DFT results

DFT (PBEsol) gives AgNiCo2 in P3m1 ([0001] axis strained uniaxially by +1%) a cell volume per atom of 12.2 Å³/atom.
DFT (PBE) gives Pt3S2Se4 in Cm (uniaxially strained by +2% along [001], zero transverse strain) (remark: doubtful) a density of states N(E) averaged over approximately EF ± 0.2 eV of 0.172 states/eV per atom.
r2SCAN meta-GGA predicts that GaSc2Y2N5 in R3m has a me* of 0.32 m_e.
DFT (PBEsol) gives pre-perovskite PbTiO3 in I4/m a hole effective mass (harmonic mean over directions) of 1.221 m_e.
PET-OMAD-S (machine-learned potential) gives InAl2As2P in P3m1 a polycrystalline shear modulus in the Voigt-Reuss-Hill approximation of 33.50 GPa, a Young's modulus (Voigt–Reuss–Hill average) of 85.85 GPa, a single-crystal elastic constant C11 of 117.8 GPa, a single-crystal elastic constant C12 of 43.34 GPa, a single-crystal elastic constant C13 of 34.96 GPa and a single-crystal elastic constant C33 of 127.2 GPa.
RPBE gives SnSi3 in P-3m1 (remark: without LO-TO splitting) a highest phonon wavenumber at q = 0 (without LO–TO splitting) of 464 1/cm.
DFT (PBEsol) gives MgZnCd2O4 in Cmc21 (-2.4% biaxial strain in the (010) plane) a computed VBM–CBM gap of 0.53 eV.
DFT (PBEsol) gives Si3N2P2 in P21/m a formation energy from the elements of -0.42 eV atom⁻¹.
DFT (PBEsol) predicts that Co7Cu in C2/m (-0.5% uniaxial strain along [001]) has a magnetization M of 1.42 μ_B/atom.
DFT (PBE) predicts that alpha-GeTe in R3m (uniaxially strained by +2.4% along [0001], zero transverse strain) (remark: without LO-TO splitting) has a highest phonon wavenumber at q = 0 (without LO–TO splitting) of 165 1/cm. Experiment gives unstrained GeTe (rhombohedral, R3m) a highest zone-centre phonon of 122 cm⁻¹ (A1 mode, Raman).
PBEsol+D3(BJ) predicts that zinc-blende AlP in F-43m has a cell volume per atom of 20.1 Å³/atom.
DFT (PBE) gives SnSiGe2O8 in P-1 a computed VBM–CBM gap of 1.45 eV.
r2SCAN meta-GGA gives NbN in P63/mmc (fixed HfN cell) (remark: doubtful) a Fermi velocity averaged over the Fermi surface of 4.889 10⁵ m/s.
MS2 predicts that Al2PtCo in P4/mmm has a density of states N(E) averaged over approximately EF ± 0.2 eV of 0.286 states/eV per atom and a Fermi velocity averaged over the Fermi surface of 7.111 10⁵ m/s.
DFT (PBEsol) gives ScAsO4 in I-4 a formation energy from the elements of -2.20 eV atom⁻¹.
DFT-LDA gives Zr2SSe3 in P3m1 (remark: doubtful: it includes the strain energy of another functional's geometry) a formation energy from the elements of -1.50 eV atom⁻¹.
DFT (PBEsol) gives TiZrSr2O6 in P4/mbm a cell volume per atom of 12.7 Å³/atom.
HSE06 hybrid DFT predicts that NbFeBa2O6 in Amm2 (AFM stacking of FM (001) layers) has a magnetization M of 0.00 μ_B/atom.
GFN1-xTB (tight binding) gives SnSi4C5 in R3m (under biaxial strain of +3% in the (0001) plane) a computed VBM–CBM gap of 2.03 eV.
DFT-LDA predicts that a free-standing 2D crystal of Ge2SSe has an ionization potential of 4.48 eV.
DFT (PBEsol) predicts that FeRuBi2O6 in C2/m has a density of states N(E) averaged over approximately EF ± 0.2 eV of 0.582 states/eV per atom, a spin polarization near the Fermi level of -37.68 % and a largest single-site spin moment (m_max) of 3.133 μ_B.
HSE06 hybrid DFT gives Y3Sc4N7 in C2/m (fixed Sc4In3N7 cell) a computed direct gap Eg,dir of 1.434 eV.
DFT (PBE) gives Cd4SSe2Te in P3m1 (under biaxial strain of -1% in the (0001) plane) an elastic strain energy of 1.589 meV per atom and a half-trace of the in-plane stress tensor (compression negative) of -0.759 GPa.
r2SCAN meta-GGA predicts that ScMgSe2I in P2/m (remark: doubtful: it includes the strain energy of another functional's geometry) has a formation energy from the elements of -1.32 eV atom⁻¹.